First-principles data

According to optB88-vdW//rev-vdW-DF2, the reaction MoO2I2(g) + 4 CH3OH(g) → Mo(s) + 4 HCHO(g) + 2 H2(g) + I2(g) + 2 H2O(g) (remark: this method missed its lab check, putting depositions too far uphill) has a ΔE_elec of reaction of 5.32 eV, a reaction Gibbs energy at 200 °C with all gaseous species at partial pressures of 1 bar of 2.17 eV, a reaction Gibbs energy at 300 °C with all gaseous species at partial pressures of 1 bar of 1.67 eV and a reaction Gibbs energy at 400 °C with all gaseous species at partial pressures of 1 bar of 1.16 eV.

According to PBEsol on HSE06 geometries, S on C's site next to interstitial C in 4H-SiC (P63mc) (4H polytype, charge +1, spin 1/2, on the hexagonal site of C, about C1 symmetry, nucleus: Si with 4 C at 1.73 to 1.89 Å, 1.73 Å from the atom with the most spin) (remark: the isotropic part lacks core polarization) has an isotropic hyperfine interaction with the ²⁹Si nucleus of 18.7 MHz and an anisotropic ²⁹Si hyperfine constant b (A∥ = a + 2b) of 0.97 MHz.

At the ωB97X-D3(BJ) level, the pre-reaction complex of the gas-phase protolysis Sn(OH)2Cl2 + H2O → Sn(OH)3Cl + HCl (singlet) shows a separation of the hydrogen and chlorine atoms between which the reaction forms a bond of 3.82 Å and a H–Cl Mayer BO (bond made in the reaction) of 0.00.

According to PBEsol on r2SCAN geometries, Zn migration by the vacancy mechanism in Ni2Si (Pnma) (on Ni's site, paired with a vacancy of Ni, axes b < a < c, rich limits set by the pure elements or spontaneous vacancies, ignoring other compounds) (remark: the same calculation in r2SCAN missed its lab check; diffusion in real samples may be far faster) has a Q with thermal equilibrium vacancies (Ni-rich limit) of 2.39 eV and a Q with thermal equilibrium vacancies (Si-rich limit) of 1.45 eV.

According to optB86b-vdW on r2SCAN geometries, the Ta interstitial in Nb2N (P-31m, No. 162) (remark: not checked against measurements; a lower, disordered structure isn't counted; it pushes an atom of Nb off its site) has a dissolution energy of Ta, referenced to bulk Ta of 7.61 eV.

At the DFT (r2SCAN) level, Ir diffusing by the vacancy mechanism in TiC (Fm-3m, No. 225) (on C's site, paired with a vacancy of C) shows a net Bader charge of the Ir atom in the transition state of -0.72 e, a local magnetic moment on Ir in the transition state of 0 μB, a relaxation volume at the saddle point of 21.0 Å³, a minimum Ir-C distance at the transition state of 2.03 Å and a minimum Ir-Ti distance at the transition state of 2.24 Å.

At the PBE0-D3(BJ)//ωB97X-D3(BJ) level, the gas-phase silylation Ni(tmeda)Cl2 + SiH2Cl2 → Ni(SiHCl2)(tmeda)Cl + HCl (tmeda: tetramethylethylenediamine) (remark: not checked against measurements) shows an enthalpy of reaction at 298 K of 94.3 kJ/mol.

At the DFT-PBEsol level, the band of the rock of CH3 bonded to Si (mixed with the antisymmetric Si-C stretch of CH3 bonded to Si; the 3rd highest in wavenumber of 3 such; 2 modes per cell) at the reacting site before the step O-SiMe3* + Al2Me6 → O-Al2Me5* + SiMe4 (earlier: SiMe3(NMe2) binds at O-H and loses NMe2 as HNMe2) on hydroxylated α-Al2O3(0001) surface with 15.3 bridging OH groups per nm² (1.4 nm² cell) (remark: not checked against measurements; rough, from few k-points) shows an in-plane IR intensity per cell (x + y) of 32 km/mol.

At the DFT (r2SCAN) level, Cl-doped amorphous In-Ga-O (one Cl_O, In:Ga = 1:5) (mean over sites, Fermi level at the conduction band minimum, against ½Cl2 and ½O2) (remark: a learned potential made the glass; not checked against measurements; some of its traps are shallow in r2SCAN, and may ionise in a larger cell) shows an E_f (q = -1) of 3.61 eV.

According to hybrid DFT (HSE06), a pair made of Mg replacing Ga and S replacing O in monoclinic Ga2O3 (charge 0, spin 1/2, on the O site with 3 Ga at a mean 1.91 Å and the Ga site with 6 O at a mean 2.00 Å, about C1 symmetry, nucleus: O with 3 Ga at 1.88 to 2.04 Å, 2.49 Å from the atom with the most spin) (remark: this charge is never the stable one) has a p-projected spin magnetization within the atom's PAW sphere of 0.225 electrons.

According to transition-state theory on r2SCAN+rVV10, a single W adatom on graphene under 1.5% of biaxial tension (remark: this method missed its lab check on barriers; functionals disagree on its spin; the prefactor is assumed, and may be tenfold off; only a scale, as the barrier is under 3 kT) has a hop frequency per pathway in the easiest direction at 25 °C of 3.9e+12 s⁻¹, a hop frequency per pathway in the easiest direction at 100 °C of 5.4e+12 s⁻¹, a hop frequency per pathway in the easiest direction at 250 °C of 8.4e+12 s⁻¹ and a hop frequency per pathway in the easiest direction at 400 °C of 1.1e+13 s⁻¹.

At the PBEsol ΔSCF on r2SCAN+rVV10 geometries level, an O atom (bonded to 4 Cu of the surface) of adsorbed atomic O on bare Cu(100) (coverage 0.99 per nm²) shows a BE(O 1s) relative to the Fermi edge with single-line experimental calibration of 529.59 eV.